HSE06 predicts that near-interface C interstitial in the nitrided SiO$_2$/4H-SiC(11-20) stack (7.3 Å into 4H-SiC from interface 2, configuration with 1 C + 2 Si neighbours in the +2 state and 1 C + 3 Si in the -2 state) (remark: one site in one model; this method missed its lab check) has a C-13 Fermi contact hyperfine constant A$_{iso}$ of the most spin-polarized atom, charge state -1 of 31.4 MHz.
HSE06 gives C on O's site with added H near the interface of amorphous SiO2 on amorphous InGaZnO4 (model 2) (1.9 Å into the amorphous InGaZnO4 from interface 1) (remark: one site in one model; this method missed its lab check) a C-13 Fermi contact hyperfine constant A$_{iso}$ of the most spin-polarized atom, charge state +4 of 158.8 MHz.